{"formula": "Cl1 O1 Rh1", "sg": "Pmmn", "case": "orbitals: Cl O Rh", "xc": "r²SCAN+rVV10", "share of Rh d at the top of a free layer's filled states [%]": 55, "share of Cl s at the bottom of a free layer's empty states [%]": 0.0, "share of Cl p at the bottom of a free layer's empty states [%]": 15, "share of O s at the bottom of a free layer's empty states [%]": 10, "share of O p at the bottom of a free layer's empty states [%]": 1, "share of Rh s at the bottom of a free layer's empty states [%]": 0.0}
{"formula": "sodium manganese oxide (NaMn3O6)", "sg": "C2/m", "xc": "r²SCAN+U", "largest atomic moment [μB]": 3.36, "magnetisation [T]": 0.00, "lead of parallel spins over the best other order [meV per magnetic atom]": -9}
{"formula": "mercury gold tin selenide (HgAu2SnSe4)", "sg": "I222", "xc": "r²SCAN+rVV10", "bulk modulus [GPa]": 25}
{"formula": "HgInAlTe4", "sg": "I-4", "xc": "r2SCAN", "density [g/cm³]": 5.88, "energy above competing phases [meV/atom]": -2, "cohesive energy [eV/atom]": 2.67}